Calculated properties

GGA-PBE gives Ga5Al2P2As5 [No. 160] a direction-averaged hole mass m_h (harmonic mean) of 0.137 m₀.
GGA-PBE predicts that BaPbZrHfO6 [No. 25] (keeping the BaPbZrTiO6 lattice) has a direction-averaged hole mass m_h (harmonic mean) of 0.560 m₀.
GGA-PBEsol gives SiO2 [No. 119] ((100) in-plane biaxial strain of -1.5%) (remark: doubtful) a direction-averaged hole mass m_h (harmonic mean) of 1.931 m₀.
rSCAN predicts that In2TeSe [R3m] has a direction-averaged hole mass m_h (harmonic mean) of 0.186 m₀.
RPBE+D3 predicts that MgZnSe2 [P3m1] (+0.75% uniaxial strain along [11-20]) has a direction-averaged hole mass m_h (harmonic mean) of 0.371 m₀.
r²SCAN predicts that Sr2AlTaO6 [No. 123] ((001) in-plane biaxial strain of +1.5%) (remark: doubtful) has a direction-averaged hole mass m_h (harmonic mean) of 1.292 m₀.
r²SCAN predicts that Sr3ZrHfTiO9 [No. 38] (biaxially strained by +1.5% in the (100) plane, cell otherwise fixed) has a direction-averaged hole mass m_h (harmonic mean) of 1.458 m₀, an E_strain of 7.073 meV/atom and a ⟨σ_∥⟩ (tension positive) of 5.763 GPa.
r²SCAN gives Mg3CdZn2O6 [No. 156] a direction-averaged hole mass m_h (harmonic mean) of 0.999 m₀.